First-principles data

Compound; Symmetry; System; Method; Calculated lowest direct band-gap energy E_dir [eV]
tetragonal Pb2AlNbO6; P4/mmm; +2% biaxial strain in the (001) plane, other dimensions held; DFT-PBEsol; 0.783